At the GGA-PBEsol level, Ta$_3$As$_5$ (Cmcm) (remark: without LO-TO splitting) shows a top optical phonon of 284 cm⁻¹.

According to SevenNet-l3i5 (machine-learned potential), KAg2Cl3 (Immm) has a bulk modulus of 24 GPa.

According to r²SCAN, KCs4CuO2Se (P4/mmm) (remark: doubtful) has a hole mass (harmonic mean over directions) of 2.224 m_e.

According to r2SCAN+SOC, α-Pt$_2$Si (shear strain of +1.8% between the [110] and [001] directions) has a density of states within about 0.2 eV of the Fermi level of 0.257 states/eV per atom, a mean Fermi velocity of 9.695 10⁵ m/s, an energy relative to the unstrained cell of 0.942 meV/atom and a shear stress of 1.111 GPa.